Calculations on Br<sub>6</sub>SeTl<sub>2</sub> (space group I4/m, No. 87) with r2SCAN+rVV10 (remark: doubtful: it includes the strain energy of another functional's geometry) yield an enthalpy of formation of -0.75 eV atom⁻¹.
With r²SCAN, we obtain for CuRh<sub>2</sub>RuTa<sub>8</sub> (space group I4/mmm, No. 139) an enthalpy of formation of -0.16 eV atom⁻¹.